DFT results

the reaction COOH* → CO* + OH* on Mo(111) / rev-vdW-DF2 (remark: this method missed its lab check) / transition-state energy relative to the adsorbed reactant 0.19 eV
decomposition of surface-bound CCHCHCHCHC to surface-bound CCHCHCCHC and hydrogen adatom on Ru(10-11) / RPBE//rev-vdW-DF2 / transition-state energy relative to the adsorbed reactant 0.27 eV
breakdown of RhH(PF3)2 already adsorbed on rhodium (111) into RhH(PF3)* and PF3* / r²SCAN+rVV10//rev-vdW-DF2 (remark: the same calculation in rev-vdW-DF2 missed its lab check; a bond is so stretched that an adsorbate may be little more than its pieces; a ligand is bound by another atom than usual; the slab's lower magnetic state isn't used) / transition-state energy relative to the adsorbed reactant 0.15 eV